rev-vdW-DF2 run on SiH(CH3)3 adsorbed on Ru(0001) precovered with 9.8 O per nm², 1.02 nm² cell finished: d_min(H–Ru), adsorbate H to surface Ru = 1.75 angstrom, adsorbate C–Si bond length = 1.86 angstrom, adsorbate Si–H bond length = 1.59 angstrom